Calculated properties

transition-state theory with Eckart tunneling on PW6B95-D3(BJ)//ωB97X-D3(BJ) predicts that the gas-phase abstraction Ir(Me-amd)(CO)2 + Cl → Ir(CH3NC(CH3)NCH2)(CO)2 + HCl (Me-amd: N,N'-dimethylacetamidinate) (remark: not checked against measurements; in ωB97M-V at 300 °C it's limited by collisions, so only an upper bound; overstated, as the saddle lies below the reactants; the pair may be trapped as a complex) has a log10(k∞/cm³ molecule⁻¹ s⁻¹) at 100 °C of -9.4, a log10(k∞/cm³ molecule⁻¹ s⁻¹) at 200 °C of -9.4, a log10(k∞/cm³ molecule⁻¹ s⁻¹) at 300 °C of -9.3 and a log10(k∞/cm³ molecule⁻¹ s⁻¹) at 400 °C of -9.3.

transition-state theory with Eckart tunneling on ωB97M-V//ωB97X-D3(BJ) gives the gas-phase protolysis Ru(dmpd)2 + N2H4 → Ru(NH2NH)(dmpd) + Hdmpd (Hdmpd: 2,4-dimethyl-1,3-pentadiene, dmpd: 2,4-dimethylpentadienyl) (remark: this method missed its lab check on rates) a log10(k∞/cm³ molecule⁻¹ s⁻¹) at 100 °C of -25.4, a log10(k∞/cm³ molecule⁻¹ s⁻¹) at 200 °C of -23.1, a log10(k∞/cm³ molecule⁻¹ s⁻¹) at 300 °C of -21.6 and a log10(k∞/cm³ molecule⁻¹ s⁻¹) at 400 °C of -20.5.

transition-state theory with Eckart tunneling on PW6B95-D3(BJ)//ωB97X-D3(BJ) predicts that the protolytic elimination of HBr from SiBr4 + CH3CH2OH to form SiBr3OCH2CH3 in the gas phase (remark: the same calculation in ωB97M-V missed its lab check on rates; part of the path wasn't followed, so the barrier may be higher) has a log10(k∞/cm³ molecule⁻¹ s⁻¹) at 100 °C of -22.5, a log10(k∞/cm³ molecule⁻¹ s⁻¹) at 200 °C of -20.9, a log10(k∞/cm³ molecule⁻¹ s⁻¹) at 300 °C of -19.8 and a log10(k∞/cm³ molecule⁻¹ s⁻¹) at 400 °C of -19.0.

transition-state theory with Eckart tunneling on r2SCAN-D4//ωB97X-D3(BJ) gives the gas-phase protolysis TiCpCl3 + N2H4 → Ti(NH2NH)CpCl2 + HCl (remark: the same calculation in ωB97M-V missed its lab check on rates; one step's saddle wasn't found in DFT) a log10(k∞/cm³ molecule⁻¹ s⁻¹) at 100 °C of -16.7, a log10(k∞/cm³ molecule⁻¹ s⁻¹) at 200 °C of -16.6, a log10(k∞/cm³ molecule⁻¹ s⁻¹) at 300 °C of -16.5 and a log10(k∞/cm³ molecule⁻¹ s⁻¹) at 400 °C of -16.4.

transition-state theory with Eckart tunneling on PW6B95-D3(BJ)//ωB97X-D3(BJ) gives the gas-phase ligand exchange NbCp(CO)4 + AlH3 → NbH(CO)4 + AlH2Cp (remark: not checked against measurements; in ωB97M-V at 300 °C it's limited by the products' separation, so only an upper bound) a log10(k∞/cm³ molecule⁻¹ s⁻¹) at 100 °C of -38.0, a log10(k∞/cm³ molecule⁻¹ s⁻¹) at 200 °C of -31.3, a log10(k∞/cm³ molecule⁻¹ s⁻¹) at 300 °C of -27.0 and a log10(k∞/cm³ molecule⁻¹ s⁻¹) at 400 °C of -23.9.

transition-state theory with Eckart tunneling on ωB97M-V//ωB97X-D3(BJ) predicts that the gas-phase abstraction Ti(N(CH3)2)2Cl2 + CH3 → Ti(CH3NCH2)(N(CH3)2)Cl2 + CH4 (remark: not checked against measurements) has a log10(k∞/cm³ molecule⁻¹ s⁻¹) at 100 °C of -17.9, a log10(k∞/cm³ molecule⁻¹ s⁻¹) at 200 °C of -17.0, a log10(k∞/cm³ molecule⁻¹ s⁻¹) at 300 °C of -16.4 and a log10(k∞/cm³ molecule⁻¹ s⁻¹) at 400 °C of -15.9.

transition-state theory with Eckart tunneling on r2SCAN-D4//ωB97X-D3(BJ) gives the gas-phase protolysis Ru(MeCp)2 + HCl → Ru(MeCp)Cl + MeCpH (MeCpH: 1-methylcyclopentadiene) (remark: the same calculation in ωB97M-V missed its lab check on rates) a log10(k∞/cm³ molecule⁻¹ s⁻¹) at 100 °C of -31.0, a log10(k∞/cm³ molecule⁻¹ s⁻¹) at 200 °C of -26.3, a log10(k∞/cm³ molecule⁻¹ s⁻¹) at 300 °C of -23.9 and a log10(k∞/cm³ molecule⁻¹ s⁻¹) at 400 °C of -22.2.

transition-state theory with Eckart tunneling on r2SCAN-D4//ωB97X-D3(BJ) gives the gas-phase oxidative-addition pathway from CuCl + GeH4 to CuH(GeH3)Cl (remark: the same calculation in ωB97M-V missed its lab check on rates; needs a change of spin, so may be far slower; may be far slower at low pressure; a path in another spin may be far faster) a common logarithm of the limiting high-pressure second-order rate constant in cm³/(molecule·s) at 100 °C via the triplet pathway of -36.0, a common logarithm of the limiting high-pressure second-order rate constant in cm³/(molecule·s) at 200 °C via the triplet pathway of -30.6, a common logarithm of the limiting high-pressure second-order rate constant in cm³/(molecule·s) at 300 °C via the triplet pathway of -27.1 and a common logarithm of the limiting high-pressure second-order rate constant in cm³/(molecule·s) at 400 °C via the triplet pathway of -24.5.

transition-state theory with Eckart tunneling on PW6B95-D3(BJ)//ωB97X-D3(BJ) predicts that the gas-phase ligand exchange Ru(Me-amd)2(CO)2 + SiH(CH3)3 → RuH(Me-amd)(CO)2 + Si(CH3)3(N(C(CH3)(NCH3))(CH3)) (Me-amd: N,N'-dimethylacetamidinate) (remark: not checked against measurements; part of the path wasn't followed, so the barrier may be higher) has a log10(k∞/cm³ molecule⁻¹ s⁻¹) at 100 °C of -30.7, a log10(k∞/cm³ molecule⁻¹ s⁻¹) at 200 °C of -27.9, a log10(k∞/cm³ molecule⁻¹ s⁻¹) at 300 °C of -26.0 and a log10(k∞/cm³ molecule⁻¹ s⁻¹) at 400 °C of -24.6.

transition-state theory with Eckart tunneling on r2SCAN-D4//ωB97X-D3(BJ) gives the gas-phase addition W((CH3)3CN)2(N(CH3)2)2 + HCl → W((CH3)3CNH)((CH3)3CN)(N(CH3)2)2Cl (remark: not checked against measurements; overstated, as the saddle lies below the reactants; may be far slower at low pressure) a log10(k∞/cm³ molecule⁻¹ s⁻¹) at 100 °C of -9.4, a log10(k∞/cm³ molecule⁻¹ s⁻¹) at 200 °C of -9.5, a log10(k∞/cm³ molecule⁻¹ s⁻¹) at 300 °C of -9.8 and a log10(k∞/cm³ molecule⁻¹ s⁻¹) at 400 °C of -10.2.

transition-state theory with Eckart tunneling on r2SCAN-D4//ωB97X-D3(BJ) gives the formation of WOF3 and SiH3F from WOF4 and SiH3 via gas-phase abstraction (remark: not checked against measurements; a lower saddle may exist; strong spin-orbit coupling is left out) a log10(k∞/cm³ molecule⁻¹ s⁻¹) at 100 °C of -16.1, a log10(k∞/cm³ molecule⁻¹ s⁻¹) at 200 °C of -15.5, a log10(k∞/cm³ molecule⁻¹ s⁻¹) at 300 °C of -15.1 and a log10(k∞/cm³ molecule⁻¹ s⁻¹) at 400 °C of -14.7.

transition-state theory with Eckart tunneling on ωB97M-V//ωB97X-D3(BJ) gives the gas-phase silylation reaction MoO2F2 + Si2Cl6 → MoO2(SiCl3)F + SiCl3F (remark: not checked against measurements) a log10(k∞/cm³ molecule⁻¹ s⁻¹) at 100 °C of -42.7, a log10(k∞/cm³ molecule⁻¹ s⁻¹) at 200 °C of -37.0, a log10(k∞/cm³ molecule⁻¹ s⁻¹) at 300 °C of -33.2 and a log10(k∞/cm³ molecule⁻¹ s⁻¹) at 400 °C of -30.5.

transition-state theory with Eckart tunneling on CCSD(T)//ωB97X-D3(BJ) gives MoOCl3 + SiH2Cl2 → MoH(O)Cl2 + SiHCl3 (gas-phase ligand exchange) (remark: not checked against measurements; its basis overbinds saddles with such heavy atoms, so the barrier is probably too low) a log10(k∞/cm³ molecule⁻¹ s⁻¹) at 100 °C of -22.8, a log10(k∞/cm³ molecule⁻¹ s⁻¹) at 200 °C of -21.3, a log10(k∞/cm³ molecule⁻¹ s⁻¹) at 300 °C of -20.3 and a log10(k∞/cm³ molecule⁻¹ s⁻¹) at 400 °C of -19.6.

transition-state theory with Eckart tunneling on r2SCAN-D4//ωB97X-D3(BJ) predicts that the gas-phase protolysis Rh(EtCp)(cod) + HCl → Rh(cod)Cl + EtCpH (EtCpH: 1-ethylcyclopentadiene, cod: 1,5-cyclooctadiene) (remark: the same calculation in ωB97M-V missed its lab check on rates) has a log10(k∞/cm³ molecule⁻¹ s⁻¹) at 100 °C of -20.6, a log10(k∞/cm³ molecule⁻¹ s⁻¹) at 200 °C of -19.1, a log10(k∞/cm³ molecule⁻¹ s⁻¹) at 300 °C of -18.1 and a log10(k∞/cm³ molecule⁻¹ s⁻¹) at 400 °C of -17.4.

transition-state theory with Eckart tunneling on PBE0-D3(BJ)//ωB97X-D3(BJ) predicts that the protolytic elimination of HBr from SiBr2(OCH3)2 + CH3OH to form SiBr(OCH3)3 in the gas phase (remark: the same calculation in ωB97M-V missed its lab check on rates) has a log10(k∞/cm³ molecule⁻¹ s⁻¹) at 100 °C of -21.7, a log10(k∞/cm³ molecule⁻¹ s⁻¹) at 200 °C of -20.3, a log10(k∞/cm³ molecule⁻¹ s⁻¹) at 300 °C of -19.3 and a log10(k∞/cm³ molecule⁻¹ s⁻¹) at 400 °C of -18.6.

transition-state theory with Eckart tunneling on PBE0-D3(BJ)//ωB97X-D3(BJ) gives the gas-phase oxidative-addition pathway from Pt(CH3)2(CO)2 + HI to PtH(CH3)2I(CO)2 (remark: the same calculation in ωB97M-V missed its lab check on rates; may be far slower at low pressure) a log10(k∞/cm³ molecule⁻¹ s⁻¹) at 100 °C of -23.3, a log10(k∞/cm³ molecule⁻¹ s⁻¹) at 200 °C of -21.3, a log10(k∞/cm³ molecule⁻¹ s⁻¹) at 300 °C of -19.9 and a log10(k∞/cm³ molecule⁻¹ s⁻¹) at 400 °C of -18.9.

transition-state theory with Eckart tunneling on PW6B95-D3(BJ)//ωB97X-D3(BJ) gives SnCl4 + CH3CH(CH3)OH → Sn(CH3CH(CH3)O)Cl3 + HCl (protonolysis, gas phase) (remark: the same calculation in ωB97M-V missed its lab check on rates) a log10(k∞/cm³ molecule⁻¹ s⁻¹) at 100 °C of -21.2, a log10(k∞/cm³ molecule⁻¹ s⁻¹) at 200 °C of -19.9, a log10(k∞/cm³ molecule⁻¹ s⁻¹) at 300 °C of -19.0 and a log10(k∞/cm³ molecule⁻¹ s⁻¹) at 400 °C of -18.4.

transition-state theory with Eckart tunneling on PBE0-D3(BJ)//ωB97X-D3(BJ) gives the gas-phase protolysis Pt(CH3)3Cp + HBr → Pt(CH3)3Br + CpH (remark: the same calculation in ωB97M-V missed its lab check on rates) a log10(k∞/cm³ molecule⁻¹ s⁻¹) at 100 °C of -22.6, a log10(k∞/cm³ molecule⁻¹ s⁻¹) at 200 °C of -20.7, a log10(k∞/cm³ molecule⁻¹ s⁻¹) at 300 °C of -19.4 and a log10(k∞/cm³ molecule⁻¹ s⁻¹) at 400 °C of -18.5.

transition-state theory with Eckart tunneling on PW6B95-D3(BJ)//ωB97X-D3(BJ) predicts that the gas-phase oxidative-addition pathway from PtCl2(CO)2 + PH3 to PtH(PH2)Cl2(CO)2 (remark: the same calculation in ωB97M-V missed its lab check on rates; may be far slower at low pressure) has a log10(k∞/cm³ molecule⁻¹ s⁻¹) at 100 °C of -33.3, a log10(k∞/cm³ molecule⁻¹ s⁻¹) at 200 °C of -29.1, a log10(k∞/cm³ molecule⁻¹ s⁻¹) at 300 °C of -26.3 and a log10(k∞/cm³ molecule⁻¹ s⁻¹) at 400 °C of -24.3.

transition-state theory with Eckart tunneling on CCSD(T)//ωB97X-D3(BJ) gives the protolytic elimination of HF from TaH2F3 + H2 to form TaH3F2 in the gas phase (remark: the same calculation in ωB97M-V missed its lab check on rates; its basis overbinds saddles with such heavy atoms, so the barrier is probably too low) a log10(k∞/cm³ molecule⁻¹ s⁻¹) at 100 °C of -31.6, a log10(k∞/cm³ molecule⁻¹ s⁻¹) at 200 °C of -27.5, a log10(k∞/cm³ molecule⁻¹ s⁻¹) at 300 °C of -24.8 and a log10(k∞/cm³ molecule⁻¹ s⁻¹) at 400 °C of -22.8.

transition-state theory with Eckart tunneling on r2SCAN-D4//ωB97X-D3(BJ) gives the gas-phase protolysis Pt(CH3)2(cod) + (CH3)3CNH2 → Pt((CH3)3CNH)(CH3)(cod) + CH4 (cod: 1,5-cyclooctadiene) (remark: the same calculation in ωB97M-V missed its lab check on rates) a log10(k∞/cm³ molecule⁻¹ s⁻¹) at 100 °C of -36.0, a log10(k∞/cm³ molecule⁻¹ s⁻¹) at 200 °C of -32.1, a log10(k∞/cm³ molecule⁻¹ s⁻¹) at 300 °C of -29.3 and a log10(k∞/cm³ molecule⁻¹ s⁻¹) at 400 °C of -27.3.

transition-state theory with Eckart tunneling on r2SCAN-D4//ωB97X-D3(BJ) predicts that HfI4 + HN(CH3)2 → Hf(N(CH3)2)I3 + HI (protonolysis, gas phase) (remark: the same calculation in ωB97M-V missed its lab check on rates) has a log10(k∞/cm³ molecule⁻¹ s⁻¹) at 100 °C of -20.4, a log10(k∞/cm³ molecule⁻¹ s⁻¹) at 200 °C of -19.0, a log10(k∞/cm³ molecule⁻¹ s⁻¹) at 300 °C of -18.1 and a log10(k∞/cm³ molecule⁻¹ s⁻¹) at 400 °C of -17.4.

transition-state theory with Eckart tunneling on PW6B95-D3(BJ)//ωB97X-D3(BJ) gives the gas-phase protolysis Rh(hfac)(CO)2 + HCOOH → Rh(HCOO)(CO)2 + Hhfac (Hhfac: hexafluoroacetylacetone (enol), hfac: hexafluoroacetylacetonate) (remark: the same calculation in ωB97M-V missed its lab check on rates; part of the path wasn't followed, so the barrier may be higher) a log10(k∞/cm³ molecule⁻¹ s⁻¹) at 100 °C of -17.4, a log10(k∞/cm³ molecule⁻¹ s⁻¹) at 200 °C of -16.7, a log10(k∞/cm³ molecule⁻¹ s⁻¹) at 300 °C of -16.1 and a log10(k∞/cm³ molecule⁻¹ s⁻¹) at 400 °C of -15.8.

transition-state theory with Eckart tunneling on PW6B95-D3(BJ)//ωB97X-D3(BJ) gives the formation of Si(CH3)3 and GeH3Cl from SiCl(CH3)3 and GeH3 via gas-phase abstraction a log10(k∞/cm³ molecule⁻¹ s⁻¹) at 100 °C of -27.9, a log10(k∞/cm³ molecule⁻¹ s⁻¹) at 200 °C of -24.8, a log10(k∞/cm³ molecule⁻¹ s⁻¹) at 300 °C of -22.8 and a log10(k∞/cm³ molecule⁻¹ s⁻¹) at 400 °C of -21.4.